{"formula": "Mg2CdZnTe4 (magnesium cadmium zinc telluride)", "sg": "P-42m", "xc": "PBEsol+U", "bulk modulus B_0 [GPa]": 40}
{"formula": "intermetallic CsLiAuBi", "sg": "Ama2", "xc": "GAM", "remark": "doubtful: it includes the strain energy of another functional's geometry", "heat of formation [eV atom⁻¹]": -0.20}